Calculated properties

formula & case & functional & remark & Eth (thermochemical, 0 K) [eV] \\
\hline
the gas-phase dissociative ionization e⁻ + SiHFClBr → SiFClBr + H⁺ + 2 e⁻ & - & CCSD(T)//ωB97X-D3(BJ) & not checked against measurements & 17.59 \\
electron-induced heterolysis ScH2(NH2) → ScH2⁺ + NH2⁻ in the gas phase & - & PBE0-D3(BJ)//ωB97X-D3(BJ) & not checked against measurements; a ground state's spin is unsure & 10.46 \\
gas-phase DEA reaction CFCl2I + e⁻ → CFCl2 + I⁻ & - & ωB97M-V//ωB97X-D3(BJ) & not checked against measurements & -1.11 \\
Cl-loss channel forming NH⁻ in DEA to gaseous NHCl & - & PBE0-D3(BJ)//ωB97X-D3(BJ) & not checked against measurements & 2.52 \\
the gas-phase dissociative electron attachment e⁻ + HfCl3(OAc) → HfCl3⁻ + OAc & - & ωB97M-V//ωB97X-D3(BJ) & not checked against measurements & 4.43 \\
the gas-phase dissociative ionization e⁻ + GaH3(NHMe2) → GaH2(NHMe2) + H⁺ + 2 e⁻ & - & ωB97M-V//ωB97X-D3(BJ) & not checked against measurements & 17.01 \\
gas-phase dissociative electron attachment e⁻ + Hhfac → hfac⁻ + H & parent molecule: hexafluoroacetylacetone (enol), hfac: the neutral radical of the hexafluoroacetylacetonato ligand & B2GP-PLYP-D3(BJ)//ωB97X-D3(BJ) & not checked against measurements & 0.08 \\
gas-phase dissociative electron attachment e⁻ + TaCl4(NEt2) → TaCl4⁻ + NEt2 & - & ωB97M-V//ωB97X-D3(BJ) & not checked against measurements; a ground state's spin is unsure & 1.28 \\
ion-pair production in the gas phase (e + CF3CH=CHCF3 → CF3CHCHCF2⁺ + F⁻ + e) & parent molecule: (E)-1,1,1,4,4,4-hexafluoro-2-butene & PBE0-D3(BJ)//ωB97X-D3(BJ) & not checked against measurements & 9.66 \\
gas-phase ion-pair formation e⁻ + IrCp(CO)(SMe2) → IrCp(SMe2)⁻ + CO⁺ + e⁻ & - & ωB97M-V//ωB97X-D3(BJ) & not checked against measurements & 16.44 \\
gas-phase dissociative electron attachment e⁻ + SnCl(NMe2) → Sn(NMe2) + Cl⁻ & - & B2GP-PLYP-D3(BJ)//ωB97X-D3(BJ) & not checked against measurements & 0.60 \\
gas-phase ion-pair formation e⁻ + Se(NMe2)(OH) → Se(OH)⁻ + NMe2⁺ + e⁻ & - & ωB97M-V//ωB97X-D3(BJ) & not checked against measurements; a ground state's spin is unsure; the ion is taken intact, though it has a lower isomer & 9.32 \\
F-loss channel forming SnF3⁻ in DEA to gaseous SnF4 & - & r²SCAN-D4//ωB97X-D3(BJ) & not checked against measurements & 0.49 \\
the gas-phase ion-pair formation e⁻ + TiF4(SMe2) → TiF3(SMe2)⁺ + F⁻ + e⁻ & - & B2GP-PLYP-D3(BJ)//ωB97X-D3(BJ) & not checked against measurements & 8.98 \\
gas-phase dissociative electron attachment e⁻ + InMe(SiMe3) → InMe + SiMe3⁻ & - & ωB97M-V//ωB97X-D3(BJ) & not checked against measurements & 0.21 \\
gas-phase dissociative electron attachment e⁻ + c-C4H2F6 → C4HF6⁻ (SMILES FC1(F)[CH]C(F)(F)C1(F)F) + H & parent molecule: 1,1,2,2,3,3-hexafluorocyclobutane & ωB97M-V//ωB97X-D3(BJ) & not checked against measurements & 1.29 \\
electron-induced dipolar dissociation of gaseous HSCH2CH2SH into H⁻ and rearranged HSCH2CH2S⁺ & parent molecule: 1,2-ethanedithiol & B2GP-PLYP-D3(BJ)//ωB97X-D3(BJ) & not checked against measurements & 9.70 \\
gas-phase dissociative electron attachment e⁻ + InMe2(GeH3) → InMe(GeH3)⁻ + CH3 & - & CCSD(T)//ωB97X-D3(BJ) & not checked against measurements & 0.84 \\
the gas-phase dissociative electron attachment e⁻ + Cu(OH)(dmap) → Cu(dmap) + OH⁻ & dmap: 1-dimethylamino-2-propoxo & PBE0-D3(BJ)//ωB97X-D3(BJ) & not checked against measurements & 1.80 \\
Cl-loss channel forming TiClBr2⁻ in DEA to gaseous TiCl2Br2 & - & r²SCAN-D4//ωB97X-D3(BJ) & not checked against measurements & 2.17 \\
gas-phase dissociative electron attachment e⁻ + ZnMe(OiPr) → Zn(OiPr)⁻ + CH3 & - & r²SCAN-D4//ωB97X-D3(BJ) & not checked against measurements & 1.37 \\
e + HNSi → H + SiN+ + 2e (dissociative ionization, gas phase) & parent molecule: iminosilylene & r²SCAN-D4//ωB97X-D3(BJ) & not checked against measurements & 15.43 \\
gas-phase ion-pair formation e⁻ + TaCl3(OiPr) → TaCl3⁻ + OiPr⁺ (rearranged) + e⁻ & - & ωB97M-V//ωB97X-D3(BJ) & not checked against measurements; a ground state's spin is unsure & 8.84 \\
the gas-phase dissociative electron attachment e⁻ + (CH2SiH2)3 → C3H11Si3 (SMILES [CH]1[SiH2]C[SiH2]C[SiH2]1) + H⁻ & parent molecule: 1,3,5-trisilacyclohexane & PBE0-D3(BJ)//ωB97X-D3(BJ) & not checked against measurements & 3.48 \\
gas-phase dissociative ionization e⁻ + AsMe2 → AsMe⁺ + CH3 + 2 e⁻ & - & PBE0-D3(BJ)//ωB97X-D3(BJ) & not checked against measurements & 11.14 \\
gas-phase dissociative electron attachment e⁻ + SH(OEt) → S(OEt)⁻ + H & - & ωB97M-V//ωB97X-D3(BJ) & not checked against measurements & 1.59 \\
dissociative (e,2e) reaction of gas-phase CHFBr2 leading to neutral CHBr2 and the F⁺ ion & - & PBE0-D3(BJ)//ωB97X-D3(BJ) & - & 21.90 \\
gas-phase dissociative electron attachment e⁻ + HiPr-amd → (CH3)2CHNHC(CH3)NC(CH3)2⁻ + H & parent molecule: N,N'-diisopropylacetamidine & r²SCAN-D4//ωB97X-D3(BJ) & not checked against measurements & 3.47 \\
the gas-phase dissociative electron attachment e⁻ + CF3COMe → CH3C(O)CF2 + F⁻ & parent molecule: 1,1,1-trifluoroacetone & r²SCAN-D4//ωB97X-D3(BJ) & not checked against measurements & 1.44 \\
gas-phase dissociative electron attachment e⁻ + BCl2(acac) → BCl2⁻ + acac & acac: acetylacetonato & PBE0-D3(BJ)//ωB97X-D3(BJ) & not checked against measurements & 4.48 \\
the gas-phase dissociative electron attachment e⁻ + ZnMe(NHtBu) → ZnMe⁻ + NHtBu & - & B2GP-PLYP-D3(BJ)//ωB97X-D3(BJ) & not checked against measurements & 2.62 \\
electron-induced heterolysis In(O2CH)2 → In(O2CH)⁺ + O2CH⁻ in the gas phase & - & r²SCAN-D4//ωB97X-D3(BJ) & not checked against measurements & 7.85 \\